disilicon dinitride oxide (Si<sub>2</sub>ON<sub>2</sub>) (space group Cmc2<sub>1</sub>, no. 36) by r2SCAN+D3 => elastic constant C<sub>33</sub> 336 GPa, elastic constant C<sub>44</sub> 145 GPa, elastic constant C<sub>66</sub> 78.9 GPa